DFT results

| Compound | Symmetry | Case | Functional | Remark | Result | experiment |
|---|---|---|---|---|---|---|
| HfN2Ti3 | Pmn2_1, no. 31 | -2.4% biaxial strain in the (001) plane | DFT (r2SCAN) | - | mean density of states in a window of roughly ±0.4 eV centred on E_F 0.469 states/eV per atom; strain-induced change in total energy 14.96 meV/atom; mean in-plane normal stress in the tension-positive convention -7.481 GPa | - |
| BiLiO3 | R-3c, no. 167 | at 5 GPa | DFT-PBEsol | - | cell volume per atom 11.5 Å³/atom | - |
| FeSb3 | Im-3, no. 204 | +1.5% shear strain between [110] and [001] | DFT-PBEsol | - | calculated band gap 0.00 eV | FeSb3 (skutterudite, Im-3): band gap 0.02 eV (approximate, from transport; annealed multilayer film, electrical transport) |
| Al4AsSb3 | I-42m | - | DFT-PBEsol | doubtful | average high-frequency dielectric constant 11.55; n_∞ (orientational average) 3.399 | - |